Computed values

When La3Ir2Cu4 [C2/m] is calculated with DFT-r2SCAN, the nearest neighbours (Cu–Cu) is 2.41 Å, the nearest neighbours (Ir–Cu) is 2.50 Å and the nearest neighbours (La–Ir) is 3.07 Å.

When Sr10As4O3 [I4/mmm] is calculated with r²SCAN+rVV10, the interband ε2 (3 eV) is 4.6 and the interband ε2 (5 eV) is 5.9.

When orthorhombic Zr2Pd3 [Cmcm] is calculated with DFT-r2SCAN (remark: metallic, and in good metals electrons carry most of the heat), the bulk over shear modulus is 3.53, the longitudinal sound speed is 4.72 km/s, the transverse sound speed is 2.14 km/s, the mean sound speed is 2.41 km/s, the Debye temperature is 275 K and the minimum lattice thermal conductivity is 0.73 W/(m K).

We ran r²SCAN+rVV10 on tetragonal Ba2NpS6 [P4_2/nmc] and found that its hole mass (in the ab plane) is 1.4 m_e and its hole mass (along c) is 6.8 m_e.

When C17H13BF2N2O [P-1] is calculated with r²SCAN+rVV10 shifted to the HSE06 gap, the refractive index at long wavelengths is 1.97, the electronic permittivity is 3.86, the refractive index at 589 nm is 2.26, the birefringence at long wavelengths is 0.863, the birefringence at 589 nm is 1.463 and the onset of direct absorption at 1 per μm is 2.51 eV.

When orthorhombic Pd5Al2 [Ibam] is calculated with DFT-r2SCAN, the absorption of a small sphere in water (400 to 700 nm) is 19 μm²/μm³ and the absorption of a small sphere in water (700 to 1350 nm) is 5.5 μm²/μm³.

We ran DFT-r2SCAN on monoclinic Ag2PdP2O7 [C2/c] and found that its hole mass (at 10° from the normal to the ab plane) is 1.8 m_e, its hole mass (at 10° from a) is 3.2 m_e and its hole mass (along b) is 3.5 m_e.

We ran DFT-r2SCAN on Nd4MgIr [F-43m] and found that its volume is 29.6 Å³/atom.